DFT results

formula  space group  case  theory  remark  result
Hf4 In1 Nb4 Zn1  No. 65  -  HSE06  -  calculated VBM–CBM gap 0.00 eV
LaY3Se8  Cm  -  PET-OMAD-S+D3(BJ) (machine-learned potential)  -  Debye temperature from elastic wave velocities 199.2 K
Ag5 Cu1  No. 47  -  MACE-MPA-0 (machine-learned potential)  -  V/N 17.1 A^3/atom
PdAu5  Cmmm  on the lattice of NiAu5  EAM (force field)  without LO-TO splitting  maximum zone-center phonon frequency (no LO-TO splitting) 153 1/cm